{"compound": "H loss from cyclo[CH2CH2CH2CH2CHCH]* to the surface, giving cyclo[CH2CH2CH2CHCHCH]* + H*, on Ir(100)", "method": "harmonic transition-state theory on rev-vdW-DF2", "remark": "this method missed its lab check on barriers", "lg(k_fwd/s⁻¹) at 200 °C": 11.0, "lg(k_fwd/s⁻¹) at 300 °C": 11.3, "lg(k_fwd/s⁻¹) at 400 °C": 11.5, "log10 of the backward rate constant in site⁻¹ s⁻¹ at 300 °C and unit coverages": 5.6, "log10 of the reactive sticking probability at 300 °C": 0.0}
{"compound": "decomposition of the AlCl adsorbate to Al and Cl adatoms on rhodium (100)", "method": "harmonic transition-state theory on RPBE//rev-vdW-DF2", "lg(k_fwd/s⁻¹) at 200 °C": 1.2, "lg(k_fwd/s⁻¹) at 300 °C": 3.1, "lg(k_fwd/s⁻¹) at 400 °C": 4.5, "log10 of the backward rate constant in site⁻¹ s⁻¹ at 300 °C and unit coverages": 8.9, "log10 of the reactive sticking probability at 300 °C": 0.0}